DFT results

According to DFT-PBEsol, Tl4AsF in R-3m (+2% uniaxial strain along [11-20]) (remark: doubtful) has a mean density of states in a window of roughly ±0.2 eV centred on E_F of 0.373 states/eV per atom.
At the DFT (LDA) level, ordered Hf0.5Zr0.5Ge in P4/mmm, #123 shows a mean density of states in a window of roughly ±0.2 eV centred on E_F of 0.232 states/eV per atom and a mean magnitude of the group velocity on the Fermi surface of 4.227 10⁵ m/s.
According to DFT (LDA), Sc2GeTe4 in R3m has a mean density of states in a window of roughly ±0.2 eV centred on E_F of 0.228 states/eV per atom.
At the rev-vdW-DF2 level, PdAu intermetallic in R-3m, #166 (+2.4% [1-100] uniaxial strain, lateral dimensions fixed) (remark: doubtful: the average over energy may be far from the value at the Fermi level itself, and can even change the other way) shows a mean density of states in a window of roughly ±0.2 eV centred on E_F of 0.685 states/eV per atom.
According to DFT (LDA), the barium titanium niobium oxide Ba2TiNbO6 in P4/mmm, #123 has a mean density of states in a window of roughly ±0.2 eV centred on E_F of 0.205 states/eV per atom.
According to DFT (LDA), Zr3STe5 in P3m1, #156 ((0001) biaxial strain, ε = -1%) has a mean density of states in a window of roughly ±0.2 eV centred on E_F of 0.323 states/eV per atom.
At the DFT-PBEsol level, the chromium nickel telluride CrNiTe2 in P-3m1, #164 (+1.5% [11-20] uniaxial strain) shows a mean density of states in a window of roughly ±0.2 eV centred on E_F of 0.665 states/eV per atom, a mean magnitude of the group velocity on the Fermi surface of 3.879 10⁵ m/s, a spin polarization near the Fermi level of 33.04 %, a largest single-site spin moment (m_max) of 2.826 μB, a strain energy per atom of 1.110 meV atom⁻¹ and an axial stress under uniaxial loading (tensile positive) of 1.232 GPa.
At the RPBE level, the magnesium cobalt nickel carbide Mg2Co3Ni3C2 in P-4m2, #115 shows a mean density of states in a window of roughly ±0.2 eV centred on E_F of 0.662 states/eV per atom.
At the DFT-PBEsol level, the magnesium tin hydride MgSnH3 in Cmcm, #63 (lattice fixed to that of MgTiH3) shows a mean density of states in a window of roughly ±0.2 eV centred on E_F of 0.222 states/eV per atom.
According to DFT-PBEsol, AuNiPdSn intermetallic in P3m1, #156 ((11-20) biaxial strain, ε = -2%) (remark: doubtful: the k-mesh, or the interpolation on it, may be too coarse) has a mean density of states in a window of roughly ±0.2 eV centred on E_F of 0.496 states/eV per atom.
At the WC level, Fe2PtNi intermetallic in P2/m, #10 shows a mean density of states in a window of roughly ±0.2 eV centred on E_F of 0.892 states/eV per atom, a spin polarization near the Fermi level of -60.68 % and a largest single-site spin moment (m_max) of 2.868 μB.
At the LAK level, WTi4C5 in R-3m shows a mean density of states in a window of roughly ±0.2 eV centred on E_F of 0.201 states/eV per atom.